Calculated properties

| Compound | Symmetry | System | Functional | Result |
|---|---|---|---|---|
| Ga3Al3N5P | P3m1 | - | PET-MAD-S 1.6 (machine-learned potential) | wavenumber of the lowest-lying optical phonon at the Brillouin zone centre (negative if imaginary) 72.73 cm^-1 |
| rhombohedral CuInC2O6 | R-3, No. 148 | biaxial ε∥ = +2.25%, (0001) plane | PBE | εzz (z normal to the (0001) plane) -2.485 % |
| hexagonal LuAuSn | P63mc, No. 186 | at 1.5 gigapascals | PBE | theoretical bandgap 0.0 eV |
| GeSiO4 | Cmmm | - | mBJ | theoretical bandgap 4.8 eV |